Simulation summary

Calculations on the CHNH2* fragmentation step giving NH2* + CH* on an Ir(111) slab with rev-vdW-DF2 (remark: not checked against measurements) yield a reaction energy for separately adsorbed reactants and products of -0.30 eV.
With ωB97M-V//ωB97X-D3(BJ), we obtain for HfO⁻ → O⁻ + Hf (gas phase) (remark: not checked against measurements; includes a large, rough spin-orbit shift; an atom's spin-orbit lowering may be too small) a dissociation energy at 0 K of 7.26 eV.
With scalar-relativistic PBE0, we obtain for an isolated P⁰–Cl⁰ atom pair (energy: CM frame, scattering: classical, potential: repulsive part, state: lowest found) (remark: not checked against measurements) a σMT(E = 100 eV) of 3.23 Å², a σMT(E = 300 eV) of 1.77 Å², a σMT(E = 1000 eV) of 0.772 Å² and a σMT(E = 3000 eV) of 0.326 Å².
With r²SCAN+rVV10//rev-vdW-DF2, we obtain for adsorbed RuH2(PF3)3 on Ru(0001) (remark: the same calculation in rev-vdW-DF2 missed its lab check; some starts fell apart, so it may be short-lived) a ΔE_form (ref. Ru(s), HF(g), PH3(g), H2(g)) of -9.72 eV.
With rev-vdW-DF2, we obtain for the transition state for diffusion of H into the Al/Ni-terminated NiAl(110) surface (the most weakly bound atom of an adsorbed layer of 10.0 H atoms/nm² (7 per cell), with the others left on the surface, between its most stable site on the surface and that up to 2.15 Å deep) a largest H-induced displacement of a host atom (all H atoms in the cell combined) of 0.36 Å and a substrate deformation energy per supercell caused by all its H atoms of 0.94 eV.
Calculations on an O atom (bonded to 3 Ga; 2.42 Å from the defect) at an O vacancy holding two H (charge 0; as two H on metals; the missing O was bonded to 1 In, 1 Ga and 1 Zn; nearest metals Zn at 2.6 Å, In at 2.6 Å, Ga at 2.7 Å, Zn at 2.9 Å and Zn at 3.2 Å) in a-InGaZnO4 (low density, 5.53 g/cc) with DFT (r2SCAN) (remark: such values missed their lab check; a learned potential made the glass; the sign means little, as η is near 1) yield a ¹⁷O QCC (C_Q) of 4.58 MHz and an electric-field-gradient (EFG) asymmetry η of 0.94.
Calculations on Ga on Al's site near the interface of amorphous Al2O3 on amorphous InGaZnO4 (0.3 Å into the amorphous InGaZnO4 from interface 1, at a site bonded to 5 O) with hybrid DFT (HSE06) (remark: one site in one model) yield a total spin magnetic moment (q = 0) of 0.00 μB, a Ga–O bond length, the shortest bond of the Ga atom, in charge state 0 of 1.805 Å and an IAO charge on the gallium atom (q = 0) of 1.12 e.
Calculations on the reaction TiCpNCl* → TiCpCl* + N* on N/Ti-terminated TiN(100) with RPBE//rev-vdW-DF2 yield an activation energy from the adsorbed reactant of 2.64 eV.
Calculations on the reaction aniline → NHPh* + H* (by N-H scission, opening one of the surface's Si-Si bonds) on silicon (100) surface, 2×1 dimer reconstruction, with one hydrogen atom on each dimer atom (cell footprint 1.18 nm²) with rev-vdW-DF2//r²SCAN+rVV10 (remark: not checked against measurements) yield a final-state energy with products adsorbed, relative to reactants at infinite separation of -0.56 eV.
With DD-RSH-CAM, we obtain for selenium incorporated on the nitrogen sublattice (Se_N) in orthorhombic Si2ON2 (Cmc21, No. 36) (remark: the host's gap may be too wide; this method missed its lab check) a (-/+) thermodynamic transition level above the valence band edge of 5.32 eV, a (-/+) thermodynamic transition level below the conduction band edge of 2.79 eV, a (3-/-) thermodynamic transition level above the valence band edge of 7.00 eV and a (3-/-) thermodynamic transition level below the conduction band edge of 1.11 eV.
With HSE06 on r²SCAN+rVV10 geometries, we obtain for (Y, Nb)-codoped t-HfO2 (P42/nmc) with dopants on 12.5% and 12.5% of cation sites, respectively (relaxed lattice parameters and positions (zero stress), one Hf24Y4Nb4O64 SQS, no configurational averaging) (remark: the same calculation in r2SCAN+rVV10 missed its lab check) a ΔE vs. Pca2_1 of 3.1 meV per formula unit.
Calculations on the band of the scissor of NH2 bonded to Si (5 modes per cell) at the reacting site before the step Mo(CO)6 → Mo(CO)5* + CO on β-Si3N4(0001) functionalized with NH2 at 6.0/nm² and NH at 6.0/nm² (cell covering 1.5 square nanometres) with DFT-PBEsol (remark: such values missed their lab check in r2SCAN+rVV10) yield an intensity-weighted band centre (harmonic) of 1443 cm-1.
With r²SCAN on HSE06 geometries, we obtain for Ge on N's site in wurtzite GaN (P63mc) (charge 0, spin 1/2, about C1 symmetry, nucleus: Ga with 3 N at 1.95 Å and 1 Ge at 2.24 Å, 2.24 Å from the atom with the most spin) (remark: the isotropic part lacks core polarization; in a test radical the isotropic part was over 25% off the all-electron value) a gallium-69 contact hyperfine constant of -63.6 MHz and an axial hyperfine coupling constant b of ⁶⁹Ga (with A∥ = a + 2b) of -2.18 MHz.
Calculations on the bond scission of adsorbed CHCHCHCHCC that gives CCHCHCHCC* and H* on molybdenum (111) with RPBE//rev-vdW-DF2 (remark: not checked against measurements) yield a reaction energy for separately adsorbed reactants and products of -0.52 eV.
Calculations on the gas-phase dissociation WBr4⁺ → WBr3⁺ + Br with ωB97M-V//ωB97X-D3(BJ) (remark: not checked against measurements; a ground state's spin is unsure) yield a dissociation energy at 0 K of 3.24 eV.
Calculations on Ta(HN(CH3)2)(N(CH3)2)(NH2) adsorbed on N-terminated ε-TaN(10-11) with r²SCAN+rVV10//rev-vdW-DF2 (remark: the same calculation in rev-vdW-DF2 missed its lab check) yield a ΔE_form (ref. Ta(s), CH4(g), NH3(g), H2(g)) of 0.04 eV.